First-principles data

amorphous indium zinc oxide with an atomic In:Zn ratio of 1:3, Zn atom (bonded to 4 O; to 5 O without the defect; 1.98 Å from the defect) at an O vacancy (charge +2; the missing O was bonded to 1 In and 3 Zn; nearest metals Zn at 2.0 Å, Zn at 2.3 Å, In at 2.6 Å, Zn at 2.7 Å and Zn at 3.3 Å) / HSE06 on r2SCAN geometries (remark: such values missed their lab check; a learned potential made the glass) / C_Q(⁶⁷Zn) 22.4 MHz